First-principles data

[ωB97X-D3(BJ)] the gas-phase protolysis SnHCl + H2 → SnH2 + HCl: Sn-H distance (new bond in the first product) = 1.76 Å, Sn-H Mayer bond order (new bond in the first product) = 0.97, Hirshfeld charge on the Sn in the first product = 0.28 e, H-Cl distance (new bond in the second product) = 1.28 Å, H-Cl Mayer bond order (new bond in the second product) = 0.99